Computed values

compound & symmetry & case & method & remark & result \\
\hline
LaIr intermetallic & Pnma & Mössbauer hyperfine parameters of 193Ir & DFT-r2SCAN & - & quadrupole splitting (Ir) 2.85 mm/s; field gradient Vzz (Ir) 18.5 ×10²¹ V/m²; field gradient's asymmetry (Ir) 0.09 \\
HfZr2NiAu2Al3 & Amm2 & - & DFT-r2SCAN & - & field gradient Vzz (Au) -17.4 ×10²¹ V/m²; field gradient's asymmetry (Au) 0.20; quadrupole coupling size (Au) 231 MHz; highest NQR line (Au) 116 MHz \\
MgCoIrAl intermetallic & F-43m & - & r²SCAN with spin–orbit coupling & - & orbital moments (spins along [1 −1 1], Co) 0.025 μB; orbital moments (spins along [110], Co) 0.022 μB \\
YAuGa intermetallic & P-6m2 & - & DFT-r2SCAN & - & field gradient Vzz (Au) 41.7 ×10²¹ V/m²; field gradient's asymmetry (Au) 0.00; quadrupole coupling size (Au) 552 MHz; highest NQR line (Au) 276 MHz \\
Sr5Ge2Bi & I4/mcm & - & DFT-r2SCAN & - & electrons per atom (filled shells, Bi 6p) 4.9; band centre from the valence band top (filled shells, Bi 6p) -2.19 eV \\
magnesium zinc selenide (MgZnSe2) & P3m1 & Mn_Mg defect, at the allowed chemical potentials that minimize its formation energy & r²SCAN+rVV10 with HSE06 band edges & further charges may be stable & formation energy with Fermi level at valence band top (charge +2) 0.65 eV; formation energy with Fermi level at valence band top (charge 0) 0.04 eV \\
yttrium tungsten boride (Y3WB7) & Cmcm & valence-band holes & HSE06 with spin–orbit coupling & - & Seebeck coefficient at 300 K (doping 1e+20 per cm³) -19 μV/K \\
PuBr2Cl3 & Cm & - & r²SCAN+rVV10 & - & distance to the next valence band of its spin 0.05 eV \\
iron nickel silicide (Fe3Ni12Si) & P4/mmm & - & r²SCAN with spin–orbit coupling & - & magnetic anisotropy constant -0.063 MJ/m³; magnetic anisotropy energy -0.0048 meV per magnetic atom \\
rhombohedral B4C & R-3m & - & DFT-r2SCAN & - & electron polaron mass 1.5 m_e; hole polaron mass 0.83 m_e \\
β-HfMo2O8 & C2/c & F on O's site, site 8f at 0.09 0.11 0.58, in the growth that favours it most & r²SCAN with HSE06 band edges & further charges may be stable & formation energy with Fermi level in mid gap 0.03 eV \\
IrSI & Pmmn & - & r²SCAN+rVV10 shifted to the HSE06 gap & - & direct absorption at 589 nm 28 per μm \\